near-interfacial nitrogen vacancy in the Al$_2$O$_3$/GaN(0001) system, d = 1.5 Å from interface 1 into GaN, (0001) Ga-face of GaN abutting Al$_2$O$_3$, NN: 4 Ga by r2SCAN (remark: one site in one model; a metastable level in HSE06; the same calculation in HSE06 missed its lab check) → ε(0/-1) − E$_{VBM}$, GaN 2.16 eV
near-interfacial oxygen vacancy in the SiO$_2$/GaN(1$\bar{1}$00) system, site in the amorphous SiO$_2$ film, 5.4 Å off interface 2, CN = 2 (Si) by TASK (remark: one site in one model; the same calculation in HSE06 missed its lab check) → ε(+2/0) − E$_{VBM}$, GaN 0.34 eV